(101)-oriented alpha-cristobalite SiO2 with 4.9 Q3 Si-OH surface sites per nm², band of the bend of OH bonded to Si (mixed with the Si-O stretch of OH bonded to Si; one mode per cell) at the reacting site after the step O-H* + Ir(MeCp)(chd) → O-Ir(chd)* + MeCpH (chd = 1,3-cyclohexadiene), in-plane cell area of 1.6 nm² by r²SCAN+rVV10 (remark: the product may have lower forms) -> proportion of the band due to the named motion 55 %